{"compound": "TaNb₂Au", "space_group": "#65", "method": "DFT-r2SCAN", "bulk modulus K [GPa]": 187}
{"compound": "Cs₂KSr₂Cl₇", "space_group": "#139", "method": "r²SCAN+rVV10", "ab-plane hole mass [m_e]": 5.3, "hole mass parallel to the c-axis [m_e]": 13}